Computed values

When initially bare MgO(100), after adsorbing 11.4 HF per nm² (1.41 nm² cell) is calculated with r²SCAN+rVV10 (remark: a rebuilt layer, which a real surface needn't reach; from a provisional projection), the back-bond strength as mean ICOHP before modification, Mg–O bonds that stay intact at surface Mg bonding to 1 added F is -1.41 eV and the mean ICOHP per intact Mg–O back bond in the modified surface, surface Mg carrying 1 added F is -1.43 eV.

When AlMe2(OiPr) adsorbed on α-quartz SiO2(0001) with 9.7 geminal silanols per nm² (molecular adsorbate, areal density 0.70 nm⁻²) is calculated with r²SCAN+rVV10, the shortest Al_ads–O_surf bond distance is 1.95 angstrom, the closest H···O hydrogen-bonding contact, surface O-H as donor is 1.45 angstrom, the largest change in d(Al–O) from the free to the adsorbed molecule is 0.079 angstrom, the largest change in d(C–O) from the free to the adsorbed molecule is 0.015 angstrom and the largest change in d(Al–C) from the free to the adsorbed molecule is 0.014 angstrom.

We ran RPBE//r²SCAN+rVV10 on the etch step (*GeH)(*Si)2SiH + HF(g) → (*Si)2SiHF + *GeH2 (HF breaking the Si-Ge dimer bond) on (2×1)-reconstructed Si0.5Ge0.5(100) surface with each dimer atom terminated by one hydrogen atom (reacting Si initially bonded to H (1.49 Å), Si (2.35 Å), Si (2.36 Å) and Ge (2.46 Å), breaking the 2.46 Å bond, cell area 1.22 nm²) (remark: r2SCAN+rVV10 missed its lab check on barriers; one random arrangement of the alloy) and found that its activation energy from the adsorbed state is 1.39 eV, its transition-state energy relative to the separated reactants is 1.42 eV and its activation energy of the reverse reaction is 2.14 eV.

We ran transition-state theory with Eckart tunneling on PW6B95-D3(BJ)//ωB97X-D3(BJ) on the gas-phase ligand exchange NbBr5 + Al(C2H5)3 → Nb(C2H5)Br4 + Al(C2H5)2Br (remark: not checked against measurements; overstated, as the saddle lies below the reactants) and found that its log10(k∞/cm³ molecule⁻¹ s⁻¹) at 100 °C is -9.6, its log10(k∞/cm³ molecule⁻¹ s⁻¹) at 200 °C is -9.6, its log10(k∞/cm³ molecule⁻¹ s⁻¹) at 300 °C is -10.0 and its log10(k∞/cm³ molecule⁻¹ s⁻¹) at 400 °C is -10.7.

We ran rev-vdW-DF2//r²SCAN+rVV10 on the reaction HF(g) → HF(surface, split or whole) on fluorinated monoclinic-phase ZrO2(001), 7.5 bridging F per nm², after adsorbing 5.6 HF per nm² (periodic surface cell, 1.07 nm² in area) (remark: not checked against measurements; a rebuilt layer, which a real surface needn't reach) and found that its average reaction energy from zero to this coverage is -1.29 eV and its mean energy change of the reaction on going from 3.7 nm⁻² to this coverage is -1.13 eV.

When the gas-phase dissociative ionization e⁻ + WSF2 → WSF⁺ + F + 2 e⁻ is calculated with CCSD(T)//ωB97X-D3(BJ) (remark: not checked against measurements), the thermodynamic threshold (T = 0 K) is 14.52 eV.

We ran LAK on dipalladium silicide in P-62m (remark: not checked against measurements) and found that its Fermi surface area (both spin channels included) is 16.7 Å⁻², its ⟨vF⟩ is 7.89 ×10⁵ m/s and its DOS at EF is 0.192 states/(eV atom).

When rock salt GaN with Zn on 8.33% of the cation sites and Zr on 8.33% of the cation sites (stress-free, one quasi-random Ga40Zn4Zr4N48 cell) is calculated with r²SCAN+rVV10, the effective coordination number of N is 5.9 and the average bond length lav of N is 2.125 angstrom.

We ran LAK on r²SCAN geometries on a Zn atom (bonded to 5 O at 1.96 to 2.15 Å) in amorphous 4:2:3 indium-gallium-zinc oxide (defect-free, melt-quenched sample 6) (remark: such values missed their lab check; a learned potential made the glass) and found that its ⁶⁷Zn NQCC (C_Q) is 26.0 MHz.

We ran PBEsol on r²SCAN geometries on the recoil ejection of Br from the surface of silicon (100) (clean p(2×2) asymmetric-dimer starting surface, HBr uptake 5.1 nm⁻²) (outermost Br atom with 1 Br-Si bond to the surface, recoil along the outward surface normal, 1.18 nm² cell, 0 K) (remark: the same calculation in r2SCAN missed its lab check on differences between elements' cohesive energies) and found that its unrelaxed binding energy of Br (cost of removal as a neutral atom, all atoms fixed) is 3.90 eV.

We ran ωB97M-V//ωB97X-D3(BJ) on gaseous RuH(CO)2⁻ (anion of: dicarbonylhydridoruthenium) and found that its ground state multiplicity M is 1.

When an O–H⁺ bonded proton at the (110)-plane 180° domain wall in Pca2₁ orthorhombic HfO2 (with the tetragonal pattern reversed and the polar layers in register, charge +1, defect at (0.25, 0.75, 0.25) of the non-polar parent's cell, 3-fold O site, one defect per 73 Å² of wall, wall moving with oxygen crossing the cation plane) is calculated with LDA on r²SCAN+rVV10 geometries (remark: not checked against measurements; depends on the cell's width), the Eb of the pristine domain wall (same wall area) is 0.271 eV.

We ran HSE06 on r²SCAN+rVV10 geometries on (Ca, Si) co-doped layered hexagonal GaN with 16.7% Ca and 16.7% Si on the cation sites, layers held flat (stress-free, Ga32Ca8Si8N48 SQS supercell, one configuration) (remark: not checked against measurements) and found that its energy relative to the wurtzite phase is 419.9 meV per formula unit.

When a Cl atom (bonded to Mo, and to Mo of the surface; one of 2 alike) of intact adsorbed MoCl5 on pristine molybdenum (110) substrate (0.89 nm⁻² coverage) is calculated with PBEsol ΔSCF on r²SCAN+rVV10 geometries (remark: its lab check passed, but had no case like this; may be in another magnetic state; at best metastable, as a reacted form is lower), the Fermi-referenced Cl 2p3/2 XPS binding energy calibrated to a single measured peak is 198.71 eV.

We ran rev-vdW-DF2 on adsorbed Cl atom on the bare (110) surface of tungsten (adsorbate density 0.88 nm^-2) and found that its shortest Cl_ads–W_surf bond distance is 2.48 angstrom.

We ran r²SCAN+rVV10 on wurtzite AlN doped with 8.33% Gd on the cation sites (biaxially strained (-2%) (0001) film, single Al44Gd4N48 SQS, coherent polarization reversal through the layered hexagonal phase) (remark: this method missed its lab check; real films switch at far lower fields) and found that its Ec (intrinsic, max. path slope, forward) is 46.3 MV/cm and its intrinsic coercive field for backward switching, from the steepest slope of the energy path is 46.2 MV/cm.

When the initial uptake of bis(cyclopentadienyl)dimethylhafnium after the inhibitor bis(dimethylamino)dimethylsilane (100 Pa; a layer with a one-molecule gap in each cell wherever it stays) on bare W(110) surface relative to amorphous SiO2 with 4.1 OH nm⁻² (precursor partial pressure 10 Pa) is calculated with transition-state theory on rev-vdW-DF2//r²SCAN+rVV10 (no better than guessing on published processes) (remark: this method missed its lab check on sticking probabilities; first steps on ideal surfaces, not a film's selectivity; one patch of a glass that a learned potential made; the limits are for a further step that takes 1 s or no time; the slab has a lower form; this approach missed its lab check on selectivity; uptake on SiO2 is rough; uptake on W(110) is rough), the lower estimate of log10 of the relative uptake rate, W(110) vs. SiO2, at T = 250 °C is -1.6 and the upper estimate of log10 of the uptake rate on W(110) relative to SiO2 at 250 °C is 7.0.

When gaseous Al(OSiH3)⁺ (doublet, cation of: (siloxo)aluminium) is calculated with ωB97X-D3(BJ), the zero-point vibrational energy is 0.818 eV, the lowest harmonic frequency is 97 1/cm and the highest normal-mode frequency (harmonic) is 2321 1/cm.

We ran r²SCAN+rVV10//rev-vdW-DF2 on the reaction CH3N(C)CHC* → CH3NC* + CHC* on Co(0001) (remark: the same calculation in rev-vdW-DF2 missed its lab check) and found that its activation energy from the adsorbed reactant is 1.22 eV.

We ran PW6B95-D3(BJ)//ωB97X-D3(BJ) on the gas-phase reaction CoCp(CO)2 + Si(OH)(NH2)3 → Co(OSi(NH2)3)(CO)2 + CpH (second reactant: a molecular model of a silanol on nitride; surface modeled: silicon nitride) (remark: not checked against measurements; another of the model's groups binds in the highest saddle, which may lie too low) and found that its 298 K activation enthalpy for the triplet channel measured from the separated-reactant asymptote is 84.4 kJ/mol.

We ran RPBE on rescaled rev-vdW-DF2 geometries on a single Cu-for-Si substitution 3.8 Å under the mixed Co–Si termination of CoSi2(110) (remark: the same calculation in rev-vdW-DF2 missed its lab check on pure metals) and found that its E_sub (Cu replacing Si, solid Cu and Si as references) is 1.34 eV.

When the Σ5 (310)[001] symmetric tilt grain boundary in bcc Fe is calculated with r2SCAN meta-GGA (remark: this method missed its lab check; r2SCAN probably overstates its magnetism), the grain boundary energy per unit area is 1.430 J/m² and the GB excess volume per unit area is 0.35 angstrom.

When the reaction MoF6 → MoF5* + F* at a full inhibitor layer of acetic acid (bound by AcOH + OH* → C2H3O2* + H2O; 5.4 per nm²), less one molecule per cell, on OH-terminated amorphous Al2O3 (7.2 OH nm⁻²) (1.11 nm² of surface per supercell) is calculated with rev-vdW-DF2//r²SCAN+rVV10 (remark: not checked against measurements; one patch of a glass that a learned potential made; the reference layer relaxed to a lower form; the slab has a lower form), the transition-state energy relative to the separated reactants is 1.27 eV, the activation barrier from the adsorbed state is 1.63 eV and the increase in TS energy caused by the inhibitor, relative to the uninhibited surface, each at its best site is 2.71 eV.

We ran r²SCAN on HSE06 geometries on a C vacancy in carbon in Fd-3m (charge -2, spin 1, about C3v symmetry, nucleus: C with 4 C at 1.49 to 1.55 Å, 1.49 Å from the atom with the most spin, mean of 3 alike) and found that its net spin within the atom's Voronoi cell is -0.009 electrons.

When the reaction Ga(OCH3)2* + F* → Ga vacancy + GaF(OCH3)2(g) at a top Ga atom (originally bonded to 3 F and 2 O) on fluorinated β-Ga2O3(010), with 11.6 F per nm² (1.37 nm² cell) is calculated with r²SCAN+rVV10 (remark: not checked against measurements; the surface is metastable, as it has a lower form), the ΔE_des of the etch product is 5.69 eV.

We ran transition-state theory on ωB97M-V//r²SCAN+rVV10 on the reaction N-H* + Hf(NEtMe)4 → N-Hf(NEtMe)3* + HNEtMe (Hf(NEtMe)4 = tetrakis(ethylmethylamido)hafnium) at a full inhibitor layer of acetic acid (bound by AcOH + NH2* → C2H3O2* + NH3; 4.3 per nm²) on amorphous Si3N4 with 4.3 NH2 and 4.3 NH per nm² (1.16 nm² cell, gas at 10 Pa) (remark: not checked against measurements; its edge-sharing tetrahedra may be unusually reactive; one patch of a glass that a learned potential made; the slab has a lower form; with estimated vibrations) and found that its log10 of the backward rate constant (s⁻¹) at 250 °C is 4.6 and its log10 of the fraction of impinging molecules that react at 250 °C is -19.0.

When a neutral Y atom interacting with a neutral Cd atom in vacuum (lowest electronic state found, unrestricted calculation) is calculated with scalar-relativistic r²SCAN, the net number of unpaired electrons at 0.7 Å is 3, the net number of unpaired electrons at 0.8 Å is 3, the net number of unpaired electrons at 0.9 Å is 3, the net number of unpaired electrons at 1 Å is 3, the net number of unpaired electrons at 1.1 Å is 3 and the net number of unpaired electrons at 1.2 Å is 3.

We ran r2SCAN meta-GGA on O on N's site at the threading screw (c-type) dislocation in gallium mononitride in P63mc (Burgers vector b = [0001], ξ ∥ [0001], most stable core structure found, defect spacing of 10.4 Å along the dislocation line) (remark: not checked against measurements) and found that its Fermi level above the bulk VBM at which the defect at the core changes between charge states +1 and -1 is 1.82 eV.

When gaseous RuOF⁻ (quintet, anion of: fluorooxoruthenium) is calculated with ωB97M-V//ωB97X-D3(BJ) (remark: the singlet is spin-contaminated, so the true gap may differ much; a ground state's spin is unsure), the Eel(S = 0) − Eel(S = 2) is -0.02 eV.

When the dissociation of adsorbed CCHCHCHCC into adsorbed CHCHCHC and C2 on the Si-terminated (112) surface of tetragonal WSi2 is calculated with rev-vdW-DF2, the transition-state C–C bond length for the bond being broken is 2.12 angstrom, the abs(ν_imag) at the TS, rigid slab is 244 1/cm, the net adsorbate charge at the transition state from Bader analysis is -4.13 e and the zero-point vibrational energy correction to the forward reaction barrier is -0.07 eV.

We ran LAK on r²SCAN geometries on an O atom (bonded to 2 In and 2 Zn at 2.05 to 2.15 Å) in a-InGaZnO4 at a low density of 5.53 g/cm³ (defect-free, melt-quenched sample 5) (remark: such values missed their lab check; a learned potential made the glass) and found that its ¹⁷O quadrupolar coupling constant C_Q is 1.72 MHz.

We ran transition-state theory on PBE0-D3(BJ)//ωB97M-V on the gas-phase reaction SbI3 + NH3 → SbI2(NH2) + HI (remark: not checked against measurements; the saddle lies below the separated products; the barrier from the reactants' complex may be much higher) and found that its base-10 logarithm of the per-molecule reaction rate in s⁻¹ at 200 °C and p(co-reactant) = 100 Pa is -4.5, its base-10 logarithm of the per-molecule reaction rate in s⁻¹ at 300 °C and p(co-reactant) = 100 Pa is -3.2 and its base-10 logarithm of the per-molecule reaction rate in s⁻¹ at 400 °C and p(co-reactant) = 100 Pa is -2.3.